First-principles data

r2SCAN meta-GGA predicts that the (110) facet of monoclinic SiP2O7 (P21/c) (O termination above a half layer of O, O, PO, PO, a half layer of O and O) has a surface energy γ of 0.91 J m⁻².

r2SCAN meta-GGA predicts that the (101) facet of La3MoN5 (I4/mcm) (a half layer of N termination above La) has a surface energy γ of 0.89 J m⁻².

r2SCAN meta-GGA predicts that the (111) facet of CrMnIr2 (P4/mmm) (CrMnIr2 termination above CrMnIr2) has a surface energy γ of 2.38 J m⁻².

r2SCAN meta-GGA predicts that the (100) surface of In2Sn3S7 (P21/m) (ending in S over SnS) has a surface energy γ of 0.24 J m⁻².

r²SCAN+U predicts that the (001) surface of MnHP2O7 (P21/c) (ending in Mn over HO4) has a surface energy γ of 0.64 J m⁻².

r²SCAN+rVV10 gives the (11-20) facet of MgCdTe2 (R3m) (MgCdTe2 termination above MgCdTe2) a surface energy γ of 0.42 J m⁻².

r2SCAN meta-GGA gives the (10-1) facet of Co3Al2Si3 (P-1) (CoAl termination above Si) a surface energy γ of 1.34 J m⁻².

r2SCAN meta-GGA gives the (010) facet of Nb2C (Pbcn) (Nb2C termination above Nb2C) a surface energy γ of 3.06 J m⁻².

r2SCAN meta-GGA predicts that the (001) facet of Ca2SiF8 (C2/m) (Ca termination above 3 F) has a surface energy γ of 0.61 J m⁻².

r2SCAN meta-GGA predicts that the (100) facet of TiNbIr2 (P4/mmm) (a half layer of Ir termination above TiNb) has a surface energy γ of 2.65 J m⁻².

r2SCAN meta-GGA gives the (111) surface of B2 YRh (Pm-3m) (ending in half a plane of Rh over Y) a surface energy γ of 1.52 J m⁻².

r²SCAN+rVV10 predicts that the (011) surface of α-SnS (Pnma) (ending in S over Sn) has a surface energy γ of 0.50 J m⁻².